Simulation summary

Within RPBE, a 6-atom Sb cluster on TiN(111), with a full layer of NH in the places of the next N (unreacted with the surface) (remark: the same calculation in r2SCAN+rVV10 missed its lab check; the flat form may be barely stable, or a saddle; an idealized termination; the flat form isn't level) is found to have an energy of the heaped or upright form less the flat-lying form of -1.63 eV.